First-principles data

crystal; case; theory; remark; reactive adsorption energy (against half a free [AlMe2Cl]2 molecule) [eV]
AlMe2Cl adsorbed on fluorinated rutile SnO2(110), with 4.7 terminal F and 4.7 bridging F per nm²; coverage 0.78 per nm², reacted: its Al on 2 F, rearranged, and in the adsorbate 1 Al-C bond opened and 1 C-C bond formed; r2SCAN+rVV10; "not checked against measurements; electrons probably enter the slab's conduction band, so it's sensitive to the cell and method; depends on the slab's thickness"; -2.43